We ran PBE on tetragonal Y₂RhZn (P4/mmm, tetragonal) (biaxial ε_∥ = +1.5%, (001) plane) and found that its length of lattice vector a is 3.558 Å, its c-axis lattice parameter is 6.900 Å, its density is 6.577 g/cm³, its mean NN distance is 3.029 Å, its shortest bond length from Y to its first coordination sphere is 3.007 Å and its longest center-to-vertex distance in the Y coordination polyhedron is 3.609 Å.
We ran PBE on orthorhombic Sr₂RhO₂S₂ (Imm2, orthorhombic) (ε = +1.5% along [001], all other strain components zero) and found that its magnetic moment is 0.1 μB/atom.